Calculated properties

## CoCp2 adsorbed on amorphous Al2O3 with 7.2 OH per nm², intact molecule, surface coverage 0.90 nm^-2
r²SCAN+rVV10 results
remark: one small patch, and a learned potential made the glass; the surface is metastable, as it has a lower form
net atoms-in-molecules (Bader) charge on the adsorbate: 0.02 e
vacuum-level change caused by the adsorbate: -0.19 eV
absolute value of the Hirshfeld magnetic moment on the adsorbate: 1.00 μ_B

## clean (0001) surface of ruthenium, reaction SiMe2(C2H4CF3)(NMe2) → SiMe2(C2H4CF3)* + NMe2* (SiMe2(C2H4CF3)(NMe2) = (dimethylamino)dimethyl(3,3,3-trifluoropropyl)silane), in-plane cell area 1.01 nm²
RPBE//r²SCAN+rVV10 results
remark: not checked against measurements
energy of the adsorbed products relative to the separated reactants, with surface annealing: 0.49 eV

## an isolated pair of neutral Ca and Ti atoms, lowest electronic state found, positive if the Ti end is positive
scalar-relativistic r²SCAN results
net electric dipole at a pair distance of 1.8 Å: -2.90 D
net electric dipole at a pair distance of 2 Å: -2.15 D
net electric dipole at a pair distance of 2.2 Å: -0.77 D
net electric dipole at a pair distance of 2.4 Å: 0.22 D

## gas-phase proton-transfer reaction MoO₂Cl₂ + HI → MoO₂ClI + HCl
PW6B95-D3(BJ)//ωB97X-D3(BJ) results
remark: the same calculation in ωB97M-V missed its lab check on transition metals' reaction enthalpies
ΔrH(298 K): -3.1 kJ mol⁻¹

## ZrO₂ in the tetragonal P42/nmc phase with 6.25% gallium and 6.25% tantalum substitution on the cation sublattice, stress-free, Zr₂₈Ga₂Ta₂O₆₄ SQS supercell, one configuration
r²SCAN+rVV10 results
remark: not checked against measurements; the cell is held, and may deform if free
⟨ε∞⟩: 5.05

## gaseous CuCl(PMe3)⁺, doublet, cation of: chloro(trimethylphosphine)copper
ωB97X-D3(BJ) results
Hirshfeld atomic charge of Cu: 0.58 e
Hirshfeld atomic charge of Cl: -0.22 e
Hirshfeld charge on the trimethylphosphine ligand: 0.63 e
Hirshfeld ρs(Cu): 0.47
Hirshfeld ρs(Cl): 0.27
Hirshfeld-integrated spin density ρs on the PMe3 group: 0.26

## gas-phase ion-pair formation e⁻ + ZrCl3(SMe) → ZrCl3⁺ + SMe⁻ + e⁻
r²SCAN-D4//ωB97X-D3(BJ) results
remark: not checked against measurements
Eth (thermochemical, 0 K): 9.62 eV

## InGaZnO₄ in the amorphous phase, Zn atom (with a share of the trapped electrons; neighbours O at 1.93, 1.99 and 2.12 Å; nearest metal In at 2.69 Å; 2.92 Å from the defect) at interstitial H (charge -1; as a hydroxyl; nearest metals Ga at 2.5 Å, In at 2.6 Å, Zn at 2.8 Å, Zn at 2.9 Å and In at 3.1 Å)
DFT-r2SCAN results
remark: not checked against measurements; a learned potential made the glass; it may ionize in a larger cell; metals trap two of the electrons, and in HSE06 such forms are almost never as stable as charge +1; without the cell's charged background, about 0.2 eV higher per unit of positive charge; with the core hole its sign may differ
Zn 1s binding energy shift in the initial-state approximation, relative to the Zn mean in the pristine film: 0.55 eV
Zn 1s BE shift (initial state only, same atom, defective minus pristine): 0.70 eV

## Cl replacing Al at the Σ7 (321) symmetric tilt boundary about [-111] in CsCl-type RuAl, 1.00 nm² per solute atom
DFT-PBEsol results
remark: not checked against measurements
ΔW_sep per solute atom (Rice-Wang), solute at the most stable site of either fracture surface, negative for embrittlement: -3.11 eV

## tetragonal-phase (P4mm) PbTiO₃(001) with SrO-terminated SrNbO₃(001) top and bottom contacts shorted together, 17 cation planes thick, ending in TiO2, cubic perovskite SrNbO3 strained to fit the film, abrupt single-domain model, planes counted from the interface that the polarization points away from
r²SCAN+rVV10 results
remark: not checked against measurements
out-of-plane polar cation–anion displacement in cation layer 7: 0.31 Å
out-of-plane polar cation–anion displacement in cation layer 8: 0.40 Å
out-of-plane polar cation–anion displacement in cation layer 9: 0.29 Å
out-of-plane polar cation–anion displacement in cation layer 10: 0.36 Å
out-of-plane polar cation–anion displacement in cation layer 11: 0.26 Å
out-of-plane polar cation–anion displacement in cation layer 12: 0.30 Å

## NaCl-type InTe, at the r2SCAN equilibrium geometry
HSE06 + Boltzmann transport with a constant mean free path results
remark: the same calculation in r2SCAN missed its lab check; without dispersion, so weakly bound layers or chains may lie too far apart
ordinary Hall coefficient R0 in the weak-field limit at 295 K (negative for electron-like carriers): -3.66 ×10⁻¹⁰ m³/C

## melt-quenched TaN film of about 5 Å thickness between two fcc Rh(111) crystals, lowest in energy of 3 small cells sampled, bottom-to-top listing, close-packed rows in parallel, both electrodes aligned
DFT-PBEsol results
remark: the same calculation in r2SCAN missed its lab check; a learned potential made the glass
rigid-separation work at the weakest cleavage plane: 4.08 J m⁻²
relaxed W_sep at the weakest rigid cut: 3.91 J m⁻²
rigid W_sep between the lower Rh and the TaN: 5.77 J m⁻²
rigid W_sep between the TaN and the upper Rh: 5.17 J m⁻²

## LaF₃ (0001), ligand transfer F* + SiCl(CH3)3 → Cl* + SiF(CH3)3, which hands Cl to a top La atom (originally bonded to 9 F), 1.33 nm² slab cell
r²SCAN+rVV10 results
bond length of the newly formed Cl–La bond in the product state: 3.07 Å

## amorphous InGaZnO_x (In/Ga/Zn molar ratio 1/3/2), O atom (bonded to 2 Ga and 1 Zn; 3.39 Å from the defect) at interstitial H (charge -1; as H on metal; nearest metals Zn at 1.8 Å, In at 1.8 Å, Ga at 2.6 Å, Zn at 2.9 Å and Zn at 3.0 Å)
HSE06 on r²SCAN geometries results
remark: such values missed their lab check; a learned potential made the glass; usually not the lowest form at this charge
C_Q(¹⁷O): 5.62 MHz

## CpIr(COD)/CH₃CH₂I/H₂ thermal ALD process for Ir on Ir(111), doses: 10 Pa for 2 s then 100 Pa for 10 s then 100 Pa for 10 s, with 5 s purges, cod: 1,5-cyclooctadiene
a mean-field microkinetic model on r²SCAN+rVV10//rev-vdW-DF2 (worse than guessing on published processes) results
remark: this model missed its lab check; the model has no sink for the precursor's carbon, so any that stays limits growth; no growth of Ir; that may be false, as this functional puts deposition too far uphill
net Ir GPC at 100 °C: 0.00 atoms/nm²
net Ir GPC at 200 °C: 0.00 atoms/nm²
net Ir GPC at 300 °C: 0.13 atoms/nm²

## Ti(NH)F₃ adsorbed on the N/Ti-terminated TiN(100) surface
optB88-vdW//rev-vdW-DF2 results
remark: the same calculation in rev-vdW-DF2 missed its lab check
energy of formation from Ti(s), HF(g), NH₃(g) and H₂(g): -7.83 eV